Boltzmann equation in PET-MAD, on a structure that the potential relaxed and DFT didn't predicts that NaTaSe2 (space group P63/mmc) (temperature: 300) has a coherence fraction κC/κL at room temperature (MLIP, BTE) of 1.63 %, a four-phonon scattering fraction for heat-carrying phonons at room temperature (BTE, MLIP) of 7.5 %, a MLIP-BTE mean free path Λ50 at 50% thermal conductivity accumulation at room temperature of 32.1 nm, a lattice contribution to the a-axis thermal conductivity at room temperature (MLFF + BTE) of 10.80 W/mK, a κph,b (300 K, MLIP + BTE) of 10.80 W/mK and a MLIP-based BTE lattice thermal conductivity along c at room temperature of 2.88 W/mK.

r2SCAN meta-GGA predicts that Fe₅RuBe₄Si₆ (space group I4/mmm, #139) has a modulus of rigidity of 171 GPa and a Young's modulus of elasticity of 411 GPa.